[r2SCAN] cubic NbN (niobium nitride) [Fm-3m, cubic], sheared along [001] on (110), cell otherwise free to relax (remark: this method missed its lab check; in r2SCAN the structure is unstable, or nearly so, even before it's strained; another distortion may set in much earlier; earlier instabilities weren't tested): τ_ideal/G = 0.937